Calculated properties

PBE+D3(BJ) predicts that InGaS2 [P-6m2] (-2.25% uniaxial strain along [1-100]) has a m$_h$* (harmonic average over directions) of 0.372 m0, a strain energy of 3.245 meV per atom and a σ (uniaxial, tension positive) of -1.818 GPa.
DFT (PBEsol) gives CdZn$_4$Se$_5$ [R3m, rhombohedral] (-1% biaxial strain parallel to (0001)) a m$_h$* (harmonic average over directions) of 0.282 m0, a strain energy of 1.937 meV per atom and an average in-plane stress (tensile positive) of -1.181 GPa.
DFT-LDA predicts that InGa$_2$AlO$_6$ [R3, rhombohedral] (uniaxial strain ∥ [1-100]: -2.25%, transverse dimensions constant) (remark: doubtful) has a m$_h$* (harmonic average over directions) of 1.418 m0.
DFT-LDA predicts that BaGeO3 [P63mc] has a m$_h$* (harmonic average over directions) of 2.119 m0.
GLLB-SC predicts that W$_3$MoSe$_6$Te$_2$ [P3m1, trigonal] has a m$_h$* (harmonic average over directions) of 1.007 m0.
DFT (PBE) predicts that Y$_2$ScAlO$_6$ [P4/mmm, tetragonal] (remark: doubtful) has a m$_h$* (harmonic average over directions) of 0.736 m0.
DFT-LDA gives a sheet of Sb2S3 a m$_h$* (harmonic average over directions) of 1.929 m0.
r2SCAN+D3(BJ)-ATM gives MgZnHgTe$_3$ [C222$_1$, orthorhombic] a m$_h$* (harmonic average over directions) of 0.326 m0.